Simulation summary

r2SCAN predicts that CoNi2Se4 (space group C2/m) (ε_biax = +1% in the (010) plane) has a lattice parameter a of 12.00 Å, a unit-cell parameter b of 3.540 Å, a c of 6.180 Å, a calculated density of 7.098 g/cm^3, a mean nearest-neighbour distance of 2.390 Å and a shortest Co–X distance (X in the first shell) of 2.425 Å.
MACE-MPA-0 (machine-learned potential) predicts that TaRuCoAl (space group Pmmm) has a Voigt–Reuss–Hill shear modulus of 95.85 GPa, a Young's modulus (Voigt–Reuss–Hill average) of 254.3 GPa, a ν (Hill average) of 0.327, an isotropic aggregate VP of 5.818 km/s, a polycrystalline transverse sound velocity of 2.951 km/s and a Debye characteristic temperature from elastic data of 409.8 K.
r2SCAN+SOC gives UAs (space group Pm-3m) a density of states within about 0.2 eV of the Fermi energy of 0.899 states/eV per atom, a highest spin magnetic moment among all atomic sites of 2.659 Bohr magnetons and a maximum absolute site-resolved orbital moment m_orb of 1.234 Bohr magnetons. Measurements on UAs (NaCl type, Fm-3m) find an ordered moment of 1.9 μB (for U, type I phase, 63-127 K).
LDA gives Hf2ZrSe4Te2 (space group Cm) (at 4 GPa) a density of states within about 0.2 eV of the Fermi energy of 0.223 states/eV per atom.
r2SCAN gives W3VMn8 (space group P3m1) a volume of 12.0 Å³/atom.
PBEsol gives ordered Al0.5In0.5N (space group P3m1) a harmonic average of the effective mass of holes over crystal directions of 0.401 m_e, a Voigt–Reuss–Hill shear modulus of 76.00 GPa, a Young's modulus (Voigt–Reuss–Hill average) of 197.2 GPa, an elastic modulus C11 of 263.8 GPa and an elastic modulus C12 of 109.5 GPa.
LAK predicts that Mg2CdSe2Te (space group Cmc21) has a conduction-band effective mass of 0.20 m_e.
r2SCANh predicts that LiTaOsSn (space group F-43m) has a calculated E_gap of 1.31 eV.